Computed values

tetragonal Rh3Ni4 [I4/mmm] by r2SCAN -> net moment 0.86 μB per atom
(001) tetragonal HfFeGe surface [I4/mmm], 13.1 Å slab by BEEF-vdW -> net moment 0.63 μB per atom
Fe2Pt [I41/amd], (001) surface, 22.6 Å film by EV93 -> net moment 2.01 μB per atom
orthorhombic Ni3Ag5 [Cmmm] by LDA -> net moment 0.06 μB per atom
orthorhombic NiSbO2 [C2221] by HSE06 -> net moment 0.25 μB per atom
TmTl, thin film exposing the (110) face, t ≈ 11 Å, outermost Tl atoms replaced with Hg by PBEsol -> net moment 0.60 μB per atom
(11-20) trigonal TiVN surface [P3m1], 5.8 Å slab by PBEsol+SOC -> net moment 0.18 μB per atom
(11-20) hexagonal MoRu2Co surface [P-6m2], 8.1 Å slab by PBEsol -> net moment 0.48 μB per atom
(10-11) rhombohedral CoCu surface [R-3m], 8.5 Å slab by HSE06 -> net moment 0.97 μB per atom
(110) cubic RhCoZnSn surface [F-43m], 8.6 Å slab by MS-B86bl -> net moment 0.33 μB per atom
trigonal La2Fe3 [P-3m1] by HISS -> net moment 1.08 μB per atom
orthorhombic HoNiGe2 [Cmcm] by HSE06 -> net moment 1.02 μB per atom
(001) cubic MgV4S8 surface [F-43m], 4.9 Å slab by PBEsol -> net moment 0.46 μB per atom
(110) orthorhombic Ca3FeN3 surface [Cmcm], 12.8 Å slab by HSE06 -> net moment 0.43 μB per atom
CoNi [Pnma] by PBEsol -> net moment 1.18 μB per atom [observed: CoNi (Fm-3m): saturation moment per atom 1.2 μB (extrapolated to 0 K and infinite field, magnetic induction)]
(001) tetragonal CrAl8 surface [I4/mmm], 7.8 Å slab by HSE06 -> net moment 0.44 μB per atom
monoclinic MnSn2O2Cl2 [C2/m] by r²SCAN+rVV10 (remark: not the ground state) -> net moment 0.71 μB per atom
(10-10) trigonal Mn2Ga2Sn surface [P-3m1], 3.8 Å slab by r2SCAN -> net moment 1.56 μB per atom
(110) cubic RuCo2Al surface [Fm-3m], 4.1 Å slab by r2SCAN -> net moment 1.18 μB per atom
Co3PdFe [Cmcm] by r2SCAN -> net moment 1.69 μB per atom
(101) tetragonal Co2PtNi2Al5 surface [P4/mmm], 8.3 Å slab by PBEsol -> net moment 0.10 μB per atom
(10-10) hexagonal CoNiGe surface [P-62m], 22.8 Å slab by HSE06 -> net moment 0.54 μB per atom
(10-11) hexagonal MnSn surface [P6/mmm], 7.4 Å slab by PBEsol -> net moment 1.26 μB per atom
Fe2Pt2Ni7 [C2/m] by r2SCAN -> net moment 1.07 μB per atom